ordered Sc0.125Al0.875N (space group Cm), Nb_Al, chemically ordered alloy, 2a site, 4 N neighbors, mean bond length 1.91 Å | DFT (r2SCAN) | nearest-neighbour Nb–N distance, charge state +1: 1.98 Å | off-centre displacement of the Nb atom at charge +1: 0.09 Å | nearest-neighbour Nb–N distance, charge state 0: 2.07 Å | off-centre displacement of the Nb atom at charge 0: 0.30 Å | nearest-neighbour Nb–N distance, charge state -1: 2.08 Å | off-centre displacement of the Nb atom at charge -1: 0.44 Å